Compound; Space group; Method; V/N [A^3/atom]
FePdPt3; No. 2; PET-OMat-S (machine-learned potential); 15
InGa2As2Sb; No. 44; DFT-PBEsol; 26